When Cd₂BaSb in P4mm, No. 99 is calculated with HISS, the elastic tensor component C44 is 10.13 GPa.

When AlTiSc₂C in P4/mmm, No. 123 is calculated with MACE-MPA-0 (machine-learned potential), the elastic tensor component C44 is 87.97 GPa, the ν_VRH is 0.194, the v_L (polycrystal) is 7.892 km/s, the isotropic aggregate V_S is 4.864 km/s and the Debye temperature from elastic wave velocities is 622.5 K.